1. NbAgRb<sub>2</sub>O<sub>4</sub> (I-42m, No. 121): TM electron effective mass 0.57 m_e
2. GaRbBr<sub>2</sub>Cl (P-1, No. 2): PBEsol electron effective mass 0.80 m_e
3. SrNa<sub>2</sub>SbF (P4/mmm, No. 123): AK13 electron effective mass 0.32 m_e
4. Hf<sub>4</sub>Sr<sub>3</sub>BaO<sub>12</sub> (P4/mmm, No. 123): PBEsol electron effective mass 0.47 m_e
5. MgCd4ZnSe6 (P3m1): GLLB-SC electron effective mass 0.13 m_e
6. RuZrLiP (F-43m, No. 216): r2SCAN electron effective mass 3.35 m_e
7. HgP<sub>2</sub> (Pna2<sub>1</sub>, No. 33): r2SCAN (remark: doubtful) electron effective mass 0.24 m_e
8. KCs2F3 (I4/mmm): PBEsol electron effective mass 0.64 m_e
9. LaHfBiO6 (P312): r2SCAN electron effective mass 0.60 m_e
10. KPN2 (Fd-3m): r2SCAN electron effective mass 0.48 m_e
11. Pb<sub>2</sub>BaO<sub>3</sub> (Immm, No. 71): HLE17 electron effective mass 0.37 m_e
12. CuBa<sub>2</sub>O<sub>2</sub>F (R-3m, No. 166): AM05 (remark: doubtful) electron effective mass 1.26 m_e
13. BeCs<sub>4</sub>As<sub>2</sub> (R-3m, No. 166): r2SCAN+D3(BJ)-ATM electron effective mass 0.34 m_e
14. AlCaAsO (P6<sub>3</sub>mc, No. 186): LDA electron effective mass 0.31 m_e
15. Mg<sub>5</sub>S<sub>4</sub>Te (I-4m2, No. 119): HISS electron effective mass 0.31 m_e
16. HgAg<sub>2</sub>SiSTe<sub>3</sub> (Cm, No. 8): PBEsol electron effective mass 0.09 m_e